AgCuAl2O4 (P-6m2) / MACE-MPA-0 (machine-learned potential) / lowest optical phonon at the zone centre (negative if imaginary) 70.31 cm⁻¹
orthorhombic Ga₂Al₃P₃As₂ (Imm2) / PET-OMat-S (machine-learned potential) / elastic Debye temperature 418.6 K
tetragonal Ta₂Pb (I4/mmm) / HSE / density of states within about 0.2 eV of the Fermi level 0.295 states/eV per atom / mean Fermi velocity 6.202 10⁵ m/s / shear modulus (Hill average) 85.49 GPa / Young's modulus (Hill average) 218.7 GPa / elastic constant C11 257.3 GPa / elastic constant C12 138.8 GPa
rhombohedral CsYSTe (R3m) / WC / hole mass (harmonic mean over directions) 0.385 m_e